Simulation summary

rhombohedral Pd-Au compound PdAu (space group R3̄m), gold-site mercury (Hg_Au), 1/16 substitution / r²SCAN (remark: doubtful) / energy of substitution: -0.21 eV
tetragonal CsBr₂ (cesium bromide) (space group I4/mmm), (100) facet, 12.2 Å thin film / MS2 / electron affinity: 3.38 eV
orthorhombic FeSeO₄ (space group Pmn2₁) / PET-OMat-S (machine-learned potential) (remark: not the ground state) / volume: 12.9 Å3/atom
rhombohedral ordered In₀.₅Al₀.₅Te (space group R3m), (112̄0) facet, 10.1 Å thin film / HSE06 (remark: doubtful: this k-mesh is coarse for a metal) / E_vac − E_VBM: 4.97 eV